First-principles data

amorphous InGaZnO4 with 6.9 OH groups/nm², surface Zn atom (bonded to 3 O, and to O of the adsorbate; 3.4 Å below the adsorbate-free surface's top heavy atom) beside the adsorbed product of the step O-Zr(NEtMe)3* + H2O → O-Zr(NEtMe)2(OH)* + HNEtMe (earlier: Zr(NEtMe)4 binds at O-H and loses NEtMe as HNEtMe), coverage 0.86 per nm² / PBEsol ΔSCF on r2SCAN+rVV10 geometries (remark: its lab check passed, but had no case like this; one small patch, and a learned potential made the glass; the surface is metastable, as it has a lower form; its calibration, in a metal, may not carry over; the product may have lower forms) / Zn 2p3/2 core-electron binding energy (CEBE) from the adsorbate-free substrate's vacuum level on a scale anchored to one measured line 1025.77 eV